First-principles data

Task: estimate the r²SCAN+rVV10 result for tetragonal (P42/nmc) HfO2 co-doped with 3.12 at.% Ba and 6.25 at.% Nb (cation basis) (stress-free, one quasi-random Hf29Nb2BaO64 cell) (remark: the tetragonal cell is distorted, and is tetragonal only on average).
Answer: effective coordination number of Nb 5.4, mean bond length of Nb 1.971 Å, effective coordination number of Hf 6.7, mean bond length of Hf 2.139 Å, effective coordination number of Ba 7.9 and mean bond length of Ba 2.523 Å